DFT results

r²SCAN predicts that Sc2HfZrN2O4 in C2 has a mass density of 6.062 g/cm³, an average nearest-neighbor distance of 2.065 Å, a lattice constant a of 9.698 Å, a b-axis lattice constant of 5.702 Å, a lattice parameter c of 5.371 Å and a β (conventional cell) of 123.6 degrees.
r²SCAN gives NiCr2SnO6 in R3 a mass density of 6.060 g/cm³, an average nearest-neighbor distance of 1.984 Å, a lattice constant a of 5.106 Å, a lattice parameter c of 13.74 Å and an average distance from the Ni site to its 6 nearest neighbors of 2.078 Å.
r²SCAN gives CdRhNiSn in F-43m a mass density of 10.35 g/cm³, an average nearest-neighbor distance of 2.735 Å, a lattice constant a of 6.317 Å and an average distance from the Sn site to its 8 nearest neighbors of 2.735 Å.
r²SCAN gives Sr2Zn2In2Cd3Ga in C2 a mass density of 6.403 g/cm³, an average nearest-neighbor distance of 2.817 Å, a lattice constant a of 6.446 Å, a b-axis lattice constant of 11.76 Å, a lattice parameter c of 6.447 Å and a β (conventional cell) of 90.18 degrees.
HSE06 predicts that In2GaAlSb4 in Pm has a mass density of 5.270 g/cm³, an average nearest-neighbor distance of 2.706 Å, a lattice constant a of 7.770 Å, a b-axis lattice constant of 4.492 Å, a lattice parameter c of 7.784 Å and a β (conventional cell) of 109.4 degrees.
r²SCAN gives Hf3VN in Pm-3m a mass density of 11.77 g/cm³, an average nearest-neighbor distance of 2.378 Å, a lattice constant a of 4.392 Å and an average distance from the V site to its 12 nearest neighbors of 3.105 Å.
r2SCAN+D3(BJ) gives Bi3SbTe4I4 in P3m1 a mass density of 6.428 g/cm³, an average nearest-neighbor distance of 3.070 Å, a lattice constant a of 8.680 Å, a lattice parameter c of 6.995 Å, an average distance from Bi to its 6 nearest neighbors of 3.152 Å and an average distance from Sb to its 6 nearest neighbors of 3.124 Å.
HSE06 gives sphalerite-type cadmium(II) selenide (uniaxial [110] strain of -3%) a mass density of 5.539 g/cm³, an average nearest-neighbor distance of 2.649 Å, a d_min(Cd–first shell) of 2.649 Å, a maximum first-shell bond length around cadmium of 2.656 Å and an average transverse strain of 1.015 %. Measurements on unstrained CdSe (zincblende, F-43m) find a density of 5.655 g/cm³ (300 K).
r²SCAN predicts that CaZn5As4 in P-3m1 has a mass density of 5.653 g/cm³, an average nearest-neighbor distance of 2.586 Å, a lattice constant a of 4.073 Å, a lattice parameter c of 13.63 Å and a Zn-site bond distance averaged over the first neighbor shell of 2.603 Å.
r²SCAN predicts that KNa2Au3C6 in C2/m has a mass density of 5.154 g/cm³, an average nearest-neighbor distance of 1.800 Å, a lattice constant a of 11.62 Å, a b-axis lattice constant of 5.636 Å, a lattice parameter c of 7.652 Å and a β (conventional cell) of 105.9 degrees.
r²SCAN predicts that TaAu in P4/nmm (4 + 4 superlattice) has a mass density of 17.77 g/cm³, an average nearest-neighbor distance of 2.836 Å, a lattice constant a of 3.393 Å, a lattice parameter c of 12.27 Å, an average distance from Ta to its 8 nearest neighbors of 2.858 Å and an average distance from Au to its 8 nearest neighbors of 2.838 Å.
PBEsol gives KYSSe in R3m a mass density of 3.736 g/cm³, an average nearest-neighbor distance of 2.883 Å, a lattice constant a of 4.068 Å, a lattice parameter c of 22.23 Å and an average distance from the K site to its 6 nearest neighbors of 3.209 Å.
r²SCAN predicts that Sc2RhNi in P4/mmm has a mass density of 6.491 g/cm³, an average nearest-neighbor distance of 2.746 Å, a lattice constant a of 3.177 Å, a lattice parameter c of 6.374 Å and an average distance from the Ni site to its 14 nearest neighbors of 2.927 Å.
r²SCAN predicts that MgCa4O5 in I4/m has a mass density of 3.395 g/cm³, an average nearest-neighbor distance of 2.268 Å, a lattice constant a of 7.403 Å, a lattice parameter c of 4.723 Å and an average distance from the Ca site to its 6 nearest neighbors of 2.370 Å.
r²SCAN gives Zr2SiGeTeSe in Pmm2 a mass density of 6.377 g/cm³, an average nearest-neighbor distance of 2.755 Å, an average distance from Si to its 8 nearest neighbors of 2.715 Å and an average distance from Ge to its 8 nearest neighbors of 2.715 Å.
r²SCAN gives Y4S in R-3m a mass density of 4.362 g/cm³, an average nearest-neighbor distance of 3.102 Å, a lattice constant a of 3.723 Å, a lattice parameter c of 36.88 Å and an Y-site bond distance averaged over the first neighbor shell of 3.500 Å.